compound	system	theory	remark	result
Si	interstitial Ca atom (Ca<sub>i</sub>), net spin 0 μB at charge +2 and 1 μB at charge +1	DFT (r2SCAN)	depends on the cell's size; such values missed their lab check	relaxation energy in charge state +2, from the equilibrium geometry of charge state +1 0.02 eV; electron–phonon coupling strength (Huang–Rhys factor) in charge state +2, from the geometry of charge state +1 0.53; ħω_eff, charge state q = +2, along the +2/+1 configuration coordinate 31 meV; relaxation energy in charge state +1, from the equilibrium geometry of charge state +2 0.01 eV; electron–phonon coupling strength (Huang–Rhys factor) in charge state +1, from the geometry of charge state +2 0.33; ħω_eff, charge state q = +1, along the +2/+1 configuration coordinate 29 meV
unterminated a-InGaZnO<sub>4</sub> slab	etch step SF4(g) → F (on 1 Ga) + SF3 (on 1 O) (SF4 breaking its S-F bond), 1.16 nm² cell	HSE06-D3(BJ)//r²SCAN+rVV10	not checked against measurements; one patch of a glass that a learned potential made	energy change on adsorption of the intact reactant (negative if bound) -0.56 eV; relative energy of the product (separated reactants = 0) -1.59 eV
adsorbed-state conversion of Ti(NH)Cl<sub>2</sub> into Ti(HCl)NCl on (100)-oriented TiN with nitrogen/titanium surface termination	-	harmonic transition-state theory on RPBE//rev-vdW-DF2	-	log10 k<sub>fwd</sub> (s⁻¹) at 200 °C -15.6; log10 k<sub>fwd</sub> (s⁻¹) at 300 °C -10.5; log10 k<sub>fwd</sub> (s⁻¹) at 400 °C -6.9; log10 of the reverse rate constant in s⁻¹ at 300 °C 12.0
dissociative electron ionisation of an isolated MnBr(CO)3 molecule giving neutral Mn(CO)3, Br⁺ and 2 outgoing electrons	-	ωB97M-V//ωB97X-D3(BJ)	not checked against measurements	thermodynamic threshold energy at 0 K 15.25 eV